DFT results

- orthorhombic Al1 Ir6 Zn3 Zr2 (Immm, #71): PET-OMat-S (machine-learned potential) shear sound speed (polycrystalline) 2.390 km/s, θD from the mean sound velocity 321.5 K
- triclinic Br3 Cl3 Cs2 Zr1 (P1, #1): PBEsol shear sound speed (polycrystalline) 1.129 km/s, θD from the mean sound velocity 117.5 K
- monoclinic Al1 Ga2 Li3 O6 (C2/m, #12): PBEsol shear sound speed (polycrystalline) 4.384 km/s, θD from the mean sound velocity 706.6 K
- tetragonal Co1 N1 Ni2 Pd1 (P4/mmm, #123): PBEsol (remark: not the ground state) shear sound speed (polycrystalline) 2.827 km/s, θD from the mean sound velocity 432.9 K